Simulation summary

When monoclinic Cd5InMg12S12Se6 (space group Cm, no. 8) is calculated with HSEsol, the volume is 24.3 Å³/atom.
We ran r2SCAN+rVV10 on Bi3Ga5O12 (space group C2/c) and found that its net magnetic moment is 0.00 μB/atom.
We ran r2SCAN+rVV10 on rhombohedral B8O2RbSc4Ta (space group R-3m, no. 166) and found that its share of the equilibrium shape on its main form of face is 79 %, its elongation of the equilibrium shape is 1, its sphericity of the equilibrium shape is 0.50 and its formation energy of a 5 nm particle is -1.290 eV per atom.
When inverse spinel magnesium indium sulfide (space group Imma, no. 74) is calculated with r2SCAN+rVV10, the shear modulus is 29 GPa and the Young's modulus is 77 GPa.
When the (001) surface of monoclinic CoSb2 (space group P21/c) (no spin) is calculated with r²SCAN, the work function is 4.61 eV.
When Ti2NH (space group I41/amd) is calculated with r²SCAN, the formation energy is -1.21 eV/atom.
We ran r2SCAN+rVV10 on monoclinic BiTe2Zr (space group P2_1/m, no. 11) and found that its net magnetic moment is 0.00 μB/atom.
We ran r²SCAN on cubic MoW3(110) (space group Fm-3m, no. 225) (remark: on (110), with the saddle 0.23 eV below the gas) and found that its barrier to splitting gaseous H2O in r2SCAN is 0.00 eV.
When tetragonal CaNi4Sn2 (space group I4/mcm, no. 140) is calculated with r²SCAN, the formation energy is -0.32 eV/atom.
We ran HSE06 on KDyO2 (space group R-3m) (remark: 4f levels left out) and found that its calculated band gap is 5.53 eV.
When tetragonal Li4O5W(110) (space group I4, no. 79) is calculated with r²SCAN, the ionization energy is 5.87 eV.
When interstitial C in Ni9Be2Ge4 (space group I-42m) is calculated with r²SCAN, the binding energy of one added C atom is -2.59 eV, the volume that one added C atom takes up is 11.0 Å³ and the change of the cell's net moment with one C atom added is 0.00 μB.
When triclinic FeGa3N3O9Zn8(120) (space group P1, no. 1) is calculated with r²SCAN, the surface energy is 1.11 J/m2.
We ran r²SCAN on tetragonal BeCN2 (space group I-4m2, no. 119) and found that its density is 2.15 g/cm³, its energy above competing phases is 57 meV/atom and its cohesive energy is 5.78 eV/atom.
We ran r2SCAN+rVV10 on rhombohedral AlAsBe2GaSbTe2 (space group R3m, no. 160) and found that its density is 4.88 g/cm³ and its cohesive energy is 3.56 eV/atom.
When monoclinic Cd6ClHS6 (space group P2_1/m, no. 11) is calculated with HSE06+D3, the volume is 23.6 Å³/atom.